Computed values

Within RPBE, La2O3 (lanthana) (space group No. 164) (A-type structure, in tension along [10-10], other stresses relaxed) (remark: the same calculation in r2SCAN missed its lab check) is found to have an ideal tensile strength (ITS, first local maximum in true stress) of 9.00 GPa.